First-principles data

The (010) surface of Li3Zn2SbO6 in C2/m (9.2 Å film) was studied in PBE, where its average nearest-neighbour interatomic distance equals 2.017 Å, its slab thickness d between the centres of the outermost atoms equals 7.392 Å and its shortest interatomic distance equals 1.931 Å.